{"compound": "reaction TiCpCl3(g) + 7/4 Si2H6(g) → TiSi2(s) + CpH(g) + 3/2 SiCl2(g) + 19/4 H2(g)", "method": "optB88-vdW//rev-vdW-DF2", "remark": "this method missed its lab check, putting depositions too far uphill", "electronic contribution to the reaction energy [eV]": 2.78, "free energy of reaction, ΔGr, at 200 °C and a partial pressure of 1 bar for each gas [eV]": 0.06, "free energy of reaction, ΔGr, at 300 °C and a partial pressure of 1 bar for each gas [eV]": -0.46, "free energy of reaction, ΔGr, at 400 °C and a partial pressure of 1 bar for each gas [eV]": -0.97}
{"compound": "reaction 3 MoO2Cl2(g) + 4 N2H4(g) → Mo(s) + 2 MoOCl3(g) + 4 H2(g) + 4 N2(g) + 4 H2O(g)", "method": "r²SCAN+rVV10//rev-vdW-DF2", "remark": "this method missed its lab check, putting depositions too far uphill", "electronic contribution to the reaction energy [eV]": -0.23, "free energy of reaction, ΔGr, at 200 °C and a partial pressure of 1 bar for each gas [eV]": -6.11, "free energy of reaction, ΔGr, at 300 °C and a partial pressure of 1 bar for each gas [eV]": -7.08, "free energy of reaction, ΔGr, at 400 °C and a partial pressure of 1 bar for each gas [eV]": -8.07}
{"compound": "reaction WH2Cp2(g) + 10 HCOOH(g) → W(s) + 20 CO(g) + 16 H2(g)", "method": "rev-vdW-DF2", "remark": "this method missed its lab check, putting depositions too far uphill", "electronic contribution to the reaction energy [eV]": 23.18, "free energy of reaction, ΔGr, at 200 °C and a partial pressure of 1 bar for each gas [eV]": 2.52, "free energy of reaction, ΔGr, at 300 °C and a partial pressure of 1 bar for each gas [eV]": -0.95, "free energy of reaction, ΔGr, at 400 °C and a partial pressure of 1 bar for each gas [eV]": -4.45}
{"compound": "reaction Ni(CH2CHCH2)Cp(g) + 3 CH3CH(CH3)OH(g) → Ni(s) + 3 CH3C(CH3)O(g) + 8/3 CH3CHCH2(g)", "method": "rev-vdW-DF2", "remark": "this method missed its lab check, putting depositions too far uphill", "electronic contribution to the reaction energy [eV]": -0.05, "free energy of reaction, ΔGr, at 200 °C and a partial pressure of 1 bar for each gas [eV]": -2.01, "free energy of reaction, ΔGr, at 300 °C and a partial pressure of 1 bar for each gas [eV]": -2.38, "free energy of reaction, ΔGr, at 400 °C and a partial pressure of 1 bar for each gas [eV]": -2.74}
{"compound": "the reaction Ir(EtCp)(chd)(g) + 3/4 O2(g) → Ir(s) + cyclo[C(CHCH3)CHCHCHCH](g) + C6H6(g) + 3/2 H2O(g)", "system": "chd: 1,3-cyclohexadiene", "method": "RPBE//rev-vdW-DF2", "remark": "this method missed its lab check, putting depositions too far uphill", "electronic contribution to the reaction energy [eV]": -3.38, "free energy of reaction, ΔGr, at 200 °C and a partial pressure of 1 bar for each gas [eV]": -4.89, "free energy of reaction, ΔGr, at 300 °C and a partial pressure of 1 bar for each gas [eV]": -5.18, "free energy of reaction, ΔGr, at 400 °C and a partial pressure of 1 bar for each gas [eV]": -5.47}
{"compound": "reaction 2 Ni(iPr-dad)2(g) + 3 Al(C2H5)3(g) → Ni2Al3(s) + 8 CH3CCH(g) + 9 C2H4(g) + 8 HCN(g) + 33/2 H2(g)", "system": "iPr-dad: 1,4-diisopropyl-1,4-diazabutadiene", "method": "optB88-vdW//rev-vdW-DF2", "remark": "this method missed its lab check, putting depositions too far uphill", "electronic contribution to the reaction energy [eV]": 37.13, "free energy of reaction, ΔGr, at 200 °C and a partial pressure of 1 bar for each gas [eV]": 6.26, "free energy of reaction, ΔGr, at 300 °C and a partial pressure of 1 bar for each gas [eV]": 0.92, "free energy of reaction, ΔGr, at 400 °C and a partial pressure of 1 bar for each gas [eV]": -4.42}
{"compound": "the reaction PtF6(g) + 3 HCHO(g) → Pt(s) + 3 CO(g) + 6 HF(g)", "method": "rev-vdW-DF2", "remark": "this method missed its lab check, putting depositions too far uphill", "electronic contribution to the reaction energy [eV]": -7.33, "free energy of reaction, ΔGr, at 200 °C and a partial pressure of 1 bar for each gas [eV]": -10.76, "free energy of reaction, ΔGr, at 300 °C and a partial pressure of 1 bar for each gas [eV]": -11.45, "free energy of reaction, ΔGr, at 400 °C and a partial pressure of 1 bar for each gas [eV]": -12.13}